r²SCAN on HSE06 geometries predicts that a vacancy of Ga in β-Ga2O3 (C2/m) (charge 0, spin 1/2, on the Ga site with 4 O at a mean 1.84 Å, about C1 symmetry, nucleus: Ga with 6 O at 1.92 to 2.20 Å, 2.2 Å from the atom with the most spin) (remark: this charge is never the stable one; the isotropic part lacks core polarization; in a test radical the isotropic part was over 25% off the all-electron value) has a Fermi contact term for ⁶⁹Ga of -20.8 MHz and an anisotropic part (A∥ − a_iso)/2 of the ⁶⁹Ga hyperfine interaction of 0.40 MHz.
optB88-vdW//rev-vdW-DF2 predicts that the reaction Mo(N(CH3)2)(NH2)* + H* → Mo(NH2)* + HN(CH3)2* on Mo/N-terminated β-Mo2N(001) (remark: this method puts whole depositions too far uphill) has a reaction energy with each species adsorbed separately of 1.05 eV.
B3LYP-D4/C-PCM gives the third transition state in the aqueous cleavage of the Si-N bond of Si(NH2)2(OH)-NHSiH3 (a cluster model of silicon nitride) by water (helped by NH4⁺) (3 further explicit waters, etchant at 1 mol/L, associative path; at this point: H transfer) a length of the Si–N bond to the leaving group of 2.016 Å and a magnitude of the unstable-mode frequency of 816 cm-1.
ωB97M-V//ωB97X-D3(BJ) gives gas-phase dissociative attachment (e + Sc(SiH3)Cl2 → SiH3⁻ + ScCl2) (remark: not checked against measurements; unsure, as CCSD(T) disagrees) a thermochemical threshold Eth(0 K) of 0.91 eV.
B3LYP-D4/C-PCM with no outer waters predicts that aqueous [Sn(C3H4N2)(H2O)3]²⁺ (distorted seesaw, singlet, ligand bound by 1 ring N, protonated at ring N; ligand, in any protonation state: pyrazole) has an O–H bond length of the H with the most positive partial charge of 0.974 Å, a zero-point energy (ZPE) of 382.9 kJ/mol and a CN_Sn of 4.
PBEsol gives adsorbed Al cluster of size n = 6 on an isolated MoS2 monolayer with a 1/16 fraction of S vacancies in its top S plane (unreacted with the surface) (remark: the same calculation in r2SCAN+rVV10 missed its lab check; the flat form isn't level) an energy of the heaped or upright form less the flat-lying form of -0.10 eV.
HISS gives self-trapped holes (a peroxide at charge +2) in amorphous In-Ga-Zn oxide (In:Ga:Zn = 2:1:1) (on atoms within a few Å of an O site at the top of the valence band, originally bonded to Ga at 1.88 Å, Zn at 1.88 Å, Zn at 1.91 Å, Fermi level at the conduction band minimum, against the perfect film) (remark: a learned potential made the glass; not checked against measurements, and a related check on crystals missed; a single hole may be bound too weakly; one site in one model) an energy required to form the defect in charge state +1 of 2.54 eV.
ωB97M-V//ωB97X-D3(BJ) gives gaseous Ta(O)Me (name: methyloxotantalum) (remark: spin-contaminated) a spin multiplicity of the ground state of 1.